DFT results

According to r²SCAN+rVV10, a SnCdLi2S4(010) slab (space group #31) has an electron affinity (semilocal DFT) of 3.87 eV and an ionisation energy I at the semilocal level of 6.33 eV.